Task: estimate the DFT-r2SCAN result for the potassium manganese selenide K2MnSe4 (I-42d).
Answer: formation energy -0.9 eV per atom